Computed values

rhombohedral KNbO3 (R3m)
functional: DFT-HSE06
optical permittivity ε_opt: 4.53
real part of the refractive index: 2.13
n_max − n_min: 0.093
sub-bandgap reflectance: 0.130
electronic dipole polarizability: 8.39 Å³ per formula unit
observed: KNbO3 (Amm2): electronic permittivity = 4.69, refractive index = 2.33 (at 633 nm), size of the birefringence = 0.1478 (single crystal)

Ba4 Hf1 O6 (R-3c), XPS Ba 3d signal, reference: barium, in space group 229
functional: DFT-r2SCAN
binding energy EB (E_VBM = 0): 778.26 eV
BE shift: -2.24 eV
initial-state contribution to the core-level shift: -3.98 eV
screening contribution to the core-level shift: 1.74 eV

Ag2 Ge1 S1 Te2 (Cmc21)
functional: r2SCAN+rVV10
shortest Ge–S distance: 2.31 Å
shortest Ag–S distance: 2.52 Å
shortest Ge–Te distance: 2.54 Å

Ca4 S3 Se1 (P2/c)
functional: DFT-r2SCAN
root-mean-square displacement of Ca along one axis at 298 K: 0.091 Å
root-mean-square displacement of Se along one axis at 298 K: 0.085 Å
root-mean-square displacement of S along one axis at 298 K: 0.088 Å